First-principles data

Calculations on interstitial C near the interface of SiO2 on the polar faces of 4H-SiC (0.9 Å into the amorphous SiO2 from interface 2, the C face, (000-1), of 4H-SiC against SiO2, bonded to 2 O + 1 Si at charge +1, bonded to 2 O + 2 Si at charge -2) with HISS (remark: one site in one model; shallow levels aren't counted; includes a wider rearrangement of the stack) yield an energetically favored charge state across the whole 4H-SiC bandgap of 0.00 e.